Compound & Space group & System & Functional & Work function Φ [eV] \\
\hline
Sn2Cu2Pr & I4/mmm, tetragonal & (105) surface & r²SCAN+rVV10 & 3.62 \\